Calculations on titanium at the gallium position in CuAu-I GaAlAs2 (ordered phase of the alloy) with HSE06 yield a Ti–As nearest-neighbour bond length for charge +1 of 2.47 angstrom, an off-centre displacement of the Ti atom at charge +1 of 0.03 angstrom, a Ti–As nearest-neighbour bond length for charge -1 of 2.55 angstrom and an off-centre displacement of the Ti atom at charge -1 of 0.01 angstrom.